DFT results

| Compound | Symmetry | System | Theory | Result | experiment |
|---|---|---|---|---|---|
| indium aluminum antimonide InAlSb2 | P-4m2, no. 115 | (100) surface | r2SCAN+rVV10 | specific surface energy 0.65 J m⁻² | - |
| Cd2TeSe | P-4m2, no. 115 | - | the RPA on formation and cohesion (on r2SCAN's orbitals) | cohesive energy in the random-phase approximation 2.27 eV/atom; RPA formation energy -0.61 eV/atom | - |
| platinum lead tin selenide Pt3PbSnSe2 | R-3m, no. 166 | ISPIN = 1 | r2SCAN+rVV10 | E_f -0.33 eV/atom | - |
| In3AsTe3 | Cm, no. 8 | - | G0W0 from r2SCAN (with r2SCAN's spin-orbit coupling added) | calculated minimum direct band gap (G0W0+SOC) 0.41 eV; calculated offset of the smallest direct gap above the band gap in G0W0 with SOC 0.00 eV | - |
| Ba2(CN2)Cl2 | C2/m | - | diffusion Monte Carlo on cohesion (with LDA's fixed nodes) | DMC cohesive energy 5.21 eV/atom | - |
| lanthanum oxide La2O | R-3m, no. 166 | - | r2SCAN | volume 26.2 Å³ per atom | - |
| hexagonal Co2Ge | - | - | PBEsol+DMFT at 600 K with a fixed double counting, paramagnetic | energy gap from paramagnetic DMFT 0.0 eV; ratio of the DMFT effective mass to the band mass 1.72; Sommerfeld parameter γ per f.u. in dynamical mean-field theory (DMFT) 15.3 mJ/(mol K²); largest DMFT instantaneous on-site magnetic moment (z component) 1.49 Bohr magnetons; largest persistent on-site moment along one axis in the paramagnetic DMFT solution 0.50 Bohr magnetons | band gap = 0 eV (hexagonal, metallic, no gap) |
| LaFeGe2O7 | P21/c | - | r2SCAN+U | E(trial's own order) − E(lowest order found, collinear or not) 0.0 meV per magnetic atom; noncollinear stabilization energy with the crystal structure held fixed 0.0 meV per magnetic atom; stabilisation energy of non-collinear magnetic order with respect to the lowest-energy collinear order 0.0 meV per magnetic atom; noncoplanar stabilization energy relative to the most stable coplanar or collinear spin configuration 0.0 meV per magnetic atom; E_FM − E_min (minimum over collinear and non-collinear orders) 5 meV per magnetic atom; magnetisation with non-collinear order allowed 0.00 T | - |
| gadolinium nickel oxide Gd2Ni2O5 | P4/mmm, no. 123 | - | HSE06 | E_f -2.35 eV/atom | - |
| MgAlBO4 | Pnma | - | r2SCAN+rVV10 | compression modulus 184 GPa | - |
| copper indium tin sulfide CuInSnS4 | Imma, no. 74 | - | r2SCAN+rVV10 | compression modulus 82 GPa | - |
| Mn2SiB2 | Cmmm | - | r2SCAN | shear modulus of elasticity 128 GPa; Young modulus 309 GPa | - |